DFT results

compound & symmetry & system & functional & result \\
\hline
InBi3Sb4O12 & P1 & - & r2SCAN+D4 & hole conductivity effective mass (directional harmonic mean) 2.091 m_e \\
Mo$_{2}$PtRh & Pmm2 & - & HSE12s & mean density of states in a window of roughly ±0.2 eV centred on E$_{F}$ 0.481 states/eV per atom; average Fermi velocity 6.345 10⁵ m/s \\
AsCd$_{4}$P$_{2}$Rb & P4/mmm & - & r2SCAN+SOC & electron band mass 0.10 m_e \\
AlAsGaSb & R3m & - & PBEsol & volume 25.8 Å3/atom \\
BaC$_{2}$Ru$_{2}$ & I4/mmm & - & LAK & mean density of states in a window of roughly ±0.2 eV centred on E$_{F}$ 0.449 states/eV per atom \\
MnN & I4/mmm & - & r2SCAN & net magnetic moment μ 0.00 μB/atom \\
Mo$_{4}$SSe$_{5}$Te$_{2}$ & P1 & - & rVV10 & hole conductivity effective mass (directional harmonic mean) 1.091 m_e \\
As$_{2}$CsMg$_{2}$Na & P4mm & - & PBEsol & C13 12.04 GPa; C33 24.96 GPa; C44 5.41 GPa; Poisson's ratio from the Hill-averaged bulk and shear moduli 0.269; polycrystalline P-wave velocity 3.286 km/s; polycrystalline shear wave velocity 1.847 km/s \\
Al$_{2}$GaP$_{3}$ & P3m1 & - & LDA & calculated energy band gap 1.43 eV \\
AlNi$_{5}$ & Cmmm & uniaxial [001] strain of -4.5% & EAM (force field) & volume 10.9 Å3/atom \\
Cu$_{2}$F$_{2}$SSeSr$_{2}$ & P4mm & - & AM05 & hole conductivity effective mass (directional harmonic mean) 0.740 m_e \\
HfPd$_{4}$Zr & F$\bar{4}$3m & - & MACE-MPA-0 (machine-learned potential) & polycrystalline P-wave velocity 4.666 km/s; polycrystalline shear wave velocity 2.319 km/s; Θ$_{D}$ (elastic) 298.8 K \\